crystal, symmetry, system, theory, remark, result, measured
57R-SiC, #160, -, r²SCAN, -, theoretical bandgap 2.22 eV, SiC (phase not stated): band gap 3.26 eV
WMoN2, R3, "+2.4% biaxial strain in the (11-20) plane, other dimensions held", GGA-PBEsol, -, mean nearest-neighbor separation 2.192 Å; shortest W nearest-neighbour distance 2.181 Å; distance from tungsten to the furthest atom in its first coordination sphere 2.207 Å, -
monoclinic intermetallic Au2CuSn3, #12, "(100) biaxial strain, ε_∥ = -3.6%, ε_⊥ = 0", PET-MAD-S 1.6 (machine-learned potential), -, E_strain 34.74 meV per atom; mean in-plane normal stress in the tension-positive convention -7.954 GPa, -
V2Si3Ge, Amm2, -, GGA-PBEsol, -, volume 13.0 Å^3/atom, -
tetragonal Cs2SnGeBr6, #123, -, GGA-PBEsol, -, density 4.348 g/cm^3; mean nearest-neighbor separation 3.005 Å; lattice parameter a 5.642 Å; c-axis lattice parameter 11.24 Å; mean distance between the bromine site and the 2 closest atoms 2.817 Å, -
tetragonal magnesium hafnium tin oxide Mg2HfSnO6, #123, -, MACE-MPA-0 (machine-learned potential), -, volume 13.2 Å^3/atom, -
monoclinic hafnium zirconium titanium oxide HfZrTi2O8, #6, -, GGA-PBEsol, -, lattice parameter a 6.131 Å; b 3.851 Å; c-axis lattice parameter 9.336 Å; density 3.717 g/cm^3; mean nearest-neighbor separation 1.893 Å; conventional-cell β 90.03 deg, -
monoclinic AsPSe3, #12, -, PBE+D3(BJ), without LO-TO splitting, highest-frequency Γ mode without LO–TO splitting 334 cm^-1, -
tetragonal Ti, #139, -, GGA-PBEsol, -, density 4.819 g/cm^3; mean nearest-neighbor separation 2.790 Å; lattice parameter a 3.367 Å; c-axis lattice parameter 2.909 Å; min. NN distance for Ti 2.790 Å, "Ti (α (hcp), P63/mmc): density 4.54 g/cm³ (293 K)"
Cu2CdSiO4, P-3m1, -, SevenNet-0 (machine-learned potential), -, formation energy per atom -0.88 eV atom⁻¹, -
rhombohedral intermetallic MoCu5, #167, -, MACE-MPA-0 (machine-learned potential), -, formation energy per atom 0.27 eV atom⁻¹, -
orthorhombic Ge2N2O, #36, -, MACE-MPA-0 (machine-learned potential), -, incompressibility 81 GPa, -